According to HSE, a regular Hf atom (as a self-trapping site) near the interface of La-doped HfO2/SiO2 on Si(001) (0.7 Å into the amorphous HfO2 from interface 2, the first interface of SiO2 with HfO2, at a site bonded to 5 O, Fermi level at the VBM of Si) (remark: one site in one model; not checked against measurements) has a relative formation energy at q = 0, referenced to the neutral site as built of 0.00 eV.
At the HSE06 ΔSCF on r²SCAN+rVV10 geometries level, a C atom (in C11H24HfN3; bonded to 3 H and N; one of 6 alike) of reacted HfCp(NMe2)3 (turned into C11H24HfN3 (with H from the slab, on O)) on hydroxylated monoclinic ZrO2(-111) surface (4.5 bridging OH/nm²) (coverage 0.75 per nm²) (remark: not checked against measurements; other products may be lower) shows a C 1s BE shift with respect to C attached to 3 H and one N in the free CpHf(NMe2)3 molecule of -0.70 eV.
According to B3LYP-D4/C-PCM, the first intermediate in the aqueous cleavage of the Si-O bond of Si(OH)3-OGe(OH)3 (a cluster model of SiGe's oxide) by H2F3⁻ (3 further explicit waters, etchant at 1 mol/L, associative path; at this point: adduct) has a length of the Si–O bond to the leaving group of 1.770 Å, a new-bond length d(Si–F) of 1.739 Å and an entering group–reaction centre–leaving group bond angle of 179 deg.
According to r²SCAN, the O_N defect in hexagonal BN (net spin 0 μB at charge +1 and 1 μB at charge 0) has a ΔQ (+1/0) of 2.09 amu^½ Å and a maximum atomic displacement between charge states +1 and 0 of 0.38 Å.
At the RPBE//r²SCAN+rVV10 level, the reaction AlCl3(g) + NH2* → NH(AlCl2)* + HCl(g) (exchange with a surface group; the two bonds swap partners) at a surface In atom on InN(0001) surface with spectator H adatoms away from the reaction site (H on three top atoms in four, a neighbouring In bears H, 1.30 nm² cell) (remark: not checked against measurements; other bonds change too; the surface rearranged as it relaxed) shows an energy change on going from the separated reactants to the separated products of 0.34 eV, an energy of reaction from isolated reactants to adsorbed products, before any product desorbs of 0.38 eV and an energy needed to release the adsorbed product into the gas phase of -0.03 eV.
According to HSE06-D3(BJ)//r²SCAN+rVV10, a neutral N atom on P's site in bare GaP(110) (1.25 nm² cell) (remark: r2SCAN+rVV10 missed its lab check) has a total-energy difference E_surface layer − E_6th layer of -0.35 eV, a ΔE_seg from layer 6 to layer 2, negative when the atom prefers layer 2 of -0.31 eV, a segregation energy, 6th atomic layer → 3rd atomic layer (negative = favourable) of 0.07 eV and a segregation energy to the 4th atomic layer from the 6th (negative = energetically favored) of -0.03 eV.
According to r²SCAN with a full core hole, an O atom (neighbours Ga at 1.88 Å (which has 4 O), Ga at 1.90 Å (4 O), Ga at 1.94 Å (4 O)) in amorphous gallium-zinc oxide (2:1 Ga:Zn) (defect-free, quenched sample 6, 1 eV broadening, energy scale calibrated to ZnO's measured peak) (remark: such values missed their lab check; a learned potential made the glass) has an E_onset (O K-edge, σ = 0.25 Mb) of 533.24 eV, a centroid energy of the O K-edge absorption spectrum between 528 and 548 eV of 538.44 eV, an oxygen K-edge absorption peak energy (1st of 2 peaks) of 535.2 eV and a hν at the 2nd of 2 O K-edge absorption maxima of 537.5 eV.
According to r²SCAN + T-matrix and Boltzmann transport, the Mn_Ga defect in monoclinic Ga2O3 (octahedral Ga site, charge +1, 3 unpaired electrons, no free-carrier scattering, 1e20 defects/cm³) (remark: this method missed its lab check on dopants that give free carriers; leaves out scattering by the defect's spin or reorientation; the longest shear waves are probably too slow) has a mean phonon-defect scattering rate at 1 THz (mass perturbation only) of 0.0036 ns⁻¹.
According to HSE, Si on Se's site in MgZn3Se4 in P-43m (an ordered alloy) has a nearest-neighbour distance dNN of Si (neighbour: Zn), charge -1 of 2.34 Å, a Si off-site displacement, q = -1 of 0.15 Å, a nearest-neighbour distance dNN of Si (neighbour: Zn), charge -2 of 2.30 Å and a Si off-site displacement, q = -2 of 0.07 Å.
According to r²SCAN+rVV10, a parallel bilayer of MgCl2 on ZrS2 sliding from AbC AbC to AbC BcA stacking (sites lettered from the bottom, anions in capitals, strained to a common lattice) (remark: not checked against measurements) has a sliding barrier relative to AbC AbC stacking of 14.69 meV per unit cell, an areal energy barrier to sliding, leaving the AbC AbC stacking configuration of 1.271 meV/Å², a sliding barrier out of AbC BcA stacking of 7.44 meV per unit cell and a τ_max for interlayer sliding out of AbC AbC stacking of 280 MPa.
At the rev-vdW-DF2 level, ZrCl3 adsorbate on D0₂₃-type ZrAl3(110), Al termination (remark: this method missed its lab check on binding energies) shows a harmonic ΔG_ads at 200 °C, 10 Pa of -1.56 eV, a harmonic ΔG_ads at 300 °C, 10 Pa of -1.29 eV and a harmonic ΔG_ads at 400 °C, 10 Pa of -1.01 eV.
According to RPBE on r²SCAN+rVV10 geometries, an MFM capacitor at V = 0 (film: Pca21 Hf0.5Zr0.5O2 (001), both electrodes: W (110)) (8 cation planes thick, ordered alloy, bcc W strained to fit the film, abrupt single-domain model, polarization counted from cubic fluorite, with Zr in place of all the outermost cations at its top interface, polarized toward the top interface) (remark: not checked against measurements) has an out-of-plane electric field in the film (negative when opposite to the polarization) of 3.0 MV/cm.